First-principles data

the gas-phase reaction Li(MeCp) → Li + MeCp
functional: PBE0-D3(BJ)
shortest Li-C distance to the leaving ligand in the reactant: 2.076 Å
longest Li-C distance to the leaving ligand in the reactant: 2.100 Å
total Wiberg-Mayer bond order to the leaving ligand: 0.25
Bader charge on the leaving ligand in the reactant: -0.87 e
electronic dissociation energy to unrelaxed fragments: 357 kJ/mol